Within r2SCAN, hexagonal Pd$_{2}$Si is found to have a proportion of the positive part of the thermal expansion coefficient α at 300 K cancelled by phonons with Grüneisen parameter γ < 0, from the r2SCAN functional of 0.00 % and a mean linear thermal expansion coefficient at 300 K within the full quasi-harmonic approximation (r2SCAN) of 18.5 10⁻⁶/K. Experimentally, it has a linear thermal expansion coefficient of 15.5 10⁻⁶/K. Within r2SCAN, Sc3PbB in Pm-3m is found to have a proportion of the positive part of the thermal expansion coefficient α at 300 K cancelled by phonons with Grüneisen parameter γ < 0, from the r2SCAN functional of 0.00 % and a mean linear thermal expansion coefficient at 300 K within the full quasi-harmonic approximation (r2SCAN) of 9.8 10⁻⁶/K. Within r2SCAN, AlB2 in P6/mmm is found to have a proportion of the positive part of the thermal expansion coefficient α at 300 K cancelled by phonons with Grüneisen parameter γ < 0, from the r2SCAN functional of 0.00 % and a mean linear thermal expansion coefficient at 300 K within the full quasi-harmonic approximation (r2SCAN) of 10.8 10⁻⁶/K. the lithium vanadium oxide Li$_{6}$V$_{2}$O$_{7}$ in P$\bar{1}$ was studied in r2SCAN, where its proportion of the positive part of the thermal expansion coefficient α at 300 K cancelled by phonons with Grüneisen parameter γ < 0, from the r2SCAN functional equals 0.00 %, its mean linear thermal expansion coefficient at 300 K within the full quasi-harmonic approximation (r2SCAN) equals 17.9 10⁻⁶/K and its isentropic pressure derivative of temperature (∂T/∂p)_S at 300 K (r2SCAN meta-GGA) equals 4.38 K/GPa. Within r2SCAN, the hafnium selenide Hf$_{2}$Se$_{3}$ in Cc is found to have a proportion of the positive part of the thermal expansion coefficient α at 300 K cancelled by phonons with Grüneisen parameter γ < 0, from the r2SCAN functional of 0.00 %, a mean linear thermal expansion coefficient at 300 K within the full quasi-harmonic approximation (r2SCAN) of 10.8 10⁻⁶/K and an absolute difference between the r2SCAN mean linear thermal expansion coefficient at 300 K and 21 × 10⁻⁶/K of 10.7 10⁻⁶/K. Within r2SCAN, Sc$_{2}$InAl$_{2}$ intermetallic in Cmmm is found to have a proportion of the positive part of the thermal expansion coefficient α at 300 K cancelled by phonons with Grüneisen parameter γ < 0, from the r2SCAN functional of 0.00 % and a mean linear thermal expansion coefficient at 300 K within the full quasi-harmonic approximation (r2SCAN) of 13.0 10⁻⁶/K. Within r2SCAN, TmTa2N4 in Cmcm is found to have a proportion of the positive part of the thermal expansion coefficient α at 300 K cancelled by phonons with Grüneisen parameter γ < 0, from the r2SCAN functional of 0.00 % and a mean linear thermal expansion coefficient at 300 K within the full quasi-harmonic approximation (r2SCAN) of 7.7 10⁻⁶/K. Within r2SCAN, the scandium magnesium nitride Sc$_{2}$MgN in Pmmn is found to have a proportion of the positive part of the thermal expansion coefficient α at 300 K cancelled by phonons with Grüneisen parameter γ < 0, from the r2SCAN functional of 0.00 % and a mean linear thermal expansion coefficient at 300 K within the full quasi-harmonic approximation (r2SCAN) of 10.7 10⁻⁶/K. Within r2SCAN, Cr$_{4}$SiS$_{8}$ in F$\bar{4}$3m is found to have a proportion of the positive part of the thermal expansion coefficient α at 300 K cancelled by phonons with Grüneisen parameter γ < 0, from the r2SCAN functional of 0.00 % and a mean linear thermal expansion coefficient at 300 K within the full quasi-harmonic approximation (r2SCAN) of 9.7 10⁻⁶/K. Within r2SCAN, FeCo$_{3}$ intermetallic in Pm$\bar{3}$m is found to have a proportion of the positive part of the thermal expansion coefficient α at 300 K cancelled by phonons with Grüneisen parameter γ < 0, from the r2SCAN functional of 0.00 % and a mean linear thermal expansion coefficient at 300 K within the full quasi-harmonic approximation (r2SCAN) of 11.7 10⁻⁶/K. GaTi$_{2}$C MAX phase was studied in r2SCAN, where its proportion of the positive part of the thermal expansion coefficient α at 300 K cancelled by phonons with Grüneisen parameter γ < 0, from the r2SCAN functional equals 0.00 % and its mean linear thermal expansion coefficient at 300 K within the full quasi-harmonic approximation (r2SCAN) equals 7.5 10⁻⁶/K. Within r²SCAN+rVV10, trigonal Te is found to have a proportion of the positive part of the thermal expansion coefficient α at 300 K cancelled by phonons with Grüneisen parameter γ < 0, from the r2SCAN functional of 11 %. Li4TiO4 in Cmcm was studied in r2SCAN, where its proportion of the positive part of the thermal expansion coefficient α at 300 K cancelled by phonons with Grüneisen parameter γ < 0, from the r2SCAN functional equals 0.00 %, its mean linear thermal expansion coefficient at 300 K within the full quasi-harmonic approximation (r2SCAN) equals 16.1 10⁻⁶/K and its Eα² at 300 K (Young's modulus E, mean linear CTE α from r2SCAN) equals 26.7 J/(m³ K²). Within r2SCAN, the titanium silicide Ti$_{2}$Si in I4/mcm is found to have a proportion of the positive part of the thermal expansion coefficient α at 300 K cancelled by phonons with Grüneisen parameter γ < 0, from the r2SCAN functional of 0.00 %, a mean linear thermal expansion coefficient at 300 K within the full quasi-harmonic approximation (r2SCAN) of 7.8 10⁻⁶/K and an absolute difference between the r2SCAN mean linear thermal expansion coefficient at 300 K and 21 × 10⁻⁶/K of 13.5 10⁻⁶/K. Within r2SCAN, the strontium beryllium nitride SrBe$_{2}$N$_{2}$ in I4/mcm is found to have a proportion of the positive part of the thermal expansion coefficient α at 300 K cancelled by phonons with Grüneisen parameter γ < 0, from the r2SCAN functional of 2 %, a mean linear thermal expansion coefficient at 300 K within the full quasi-harmonic approximation (r2SCAN) of 10.2 10⁻⁶/K and a r2SCAN thermoelastic relaxation strength Δ at 300 K of 11.13 parts per thousand. the tantalum nitride Ta$_{5}$N$_{6}$ in P6$_{3}$/mcm was studied in r2SCAN, where its proportion of the positive part of the thermal expansion coefficient α at 300 K cancelled by phonons with Grüneisen parameter γ < 0, from the r2SCAN functional equals 0.00 % and its mean linear thermal expansion coefficient at 300 K within the full quasi-harmonic approximation (r2SCAN) equals 5.8 10⁻⁶/K.